| compound | case | method | remark | decadic logarithm of the reactive sticking coefficient at 300 °C in the absence of blocking by the layer |
|---|---|---|---|---|
| decomposition of surface-bound MoO₂Br₂ to surface-bound MoO₂Br and Br on Mo(110) with 10.7 coadsorbed H atoms per nm² | A = 1.12 nm² | harmonic transition-state theory on optB88-vdW//rev-vdW-DF2 | the same calculation in rev-vdW-DF2 missed its lab check on clean surfaces' barriers; the layer rearranges into a higher form than its reference, and a lower one may exist; may be too fast, as any rise to the separated fragments isn't counted | 0.0 |
| reaction Ru(C6H6)(chd)* → Ru(cyclo[CCHCHCHCHCH])(chd)* + H* on Ru(0001) precovered with 3.8 NH per nm² | 1.59 nm² cell, chd: 1,3-cyclohexadiene | harmonic transition-state theory on r2SCAN+rVV10//rev-vdW-DF2 | the same calculation in rev-vdW-DF2 missed its lab check on clean surfaces' barriers; any barrier to entering the layer is left out; may be too fast, as any rise to the separated fragments isn't counted | 0.0 |
| reaction Rh(acac)(cod)* → Rh(CH3C(O)CHC(CH2)O)(cod)* + H* on Rh(111) precovered with 2.5 CH3 per nm² | 1.57 nm² cell, acac: acetylacetonate, cod: 1,5-cyclooctadiene | harmonic transition-state theory on RPBE//rev-vdW-DF2 | the search may have missed a lower arrangement of the layer; any barrier to entering the layer is left out; may be too fast, as any rise to the separated fragments isn't counted | -14.1 |